Calculated properties

Within r2SCAN, monoclinic (P21/c) Hf0.5Zr0.5O2 with V on 6.25% of the cation sites and N on 3.12% of the anion sites (stress-free, one quasi-random Hf15Zr15V2O62N2 cell) (remark: not checked against measurements) is found to have an average high-frequency dielectric constant ε∞ of 4.89.
Within PBEsol + defect scattering theory, a Ti interstitial defect in cubic CoSi₂ (cobalt disilicide) in Fm3̄m (remark: not checked against measurements) is found to have a dρ_0/dc (c → 0) of 6.01 μΩ cm per at.%.
Within ωB97X-D3(BJ), the bimolecular gas-phase exchange TaBr₅ + AlH(CH₃)₂ → TaHBr₄ + Al(CH₃)₂Br is found to have a length of the new tantalum–hydrogen bond in the first reaction product of 1.72 Å, a Mayer bond order of the new Ta-H bond in the first product of 0.95, a q_Ta (Hirshfeld, product 1) of 0.47 e, a r_Al–Br (new bond in product 2) of 2.27 Å, a Mayer bond order (MBO) of the newly formed Al–Br bond in the second product of 1.12 and a partial atomic charge of aluminum in the second product (Hirshfeld method) of 0.55 e.
the gas-phase reaction Al(CH3CH(CH3)O)(CH3)2 + Si(CH3)(OSiH3)3 → Al(CH3)3 + Si(OSiH3)3(OCH(CH3)2) (second reactant: a molecular model of a methyl; surface modeled: a low-k organosilicate) was studied in transition-state theory with Eckart tunneling on ωB97M-V//ωB97X-D3(BJ) (remark: not checked against measurements; another of the model's groups binds in the highest saddle, which may lie too low), where its log10 k at 100 °C (high-pressure limit, k in cm³ molecule⁻¹ s⁻¹) equals -25.7, its log10 k at 200 °C (high-pressure limit, k in cm³ molecule⁻¹ s⁻¹) equals -24.1, its log10 k at 300 °C (high-pressure limit, k in cm³ molecule⁻¹ s⁻¹) equals -23.0 and its log10 k at 400 °C (high-pressure limit, k in cm³ molecule⁻¹ s⁻¹) equals -22.2.